Task: estimate the r2SCAN molecular dynamics result for a recoiling C atom in C in Fd-3m (bonded to 4 C, 184-atom cell at 0 K, kicked along [-1 -0.48 0.9], 16° from pointing at a bonded neighbour, on a line that passes 0.4 Å from the C atom 1.5 Å ahead, one trajectory after a recoil of 56.3 eV).
Answer: number of surviving C vacancies 1, residual misplaced atom count (interstitial, shifted or anti-site) 2, N$_{repl}$ (same-species replacements) 1 and final PKA distance d$_{final}$ from its starting site 2.0 Å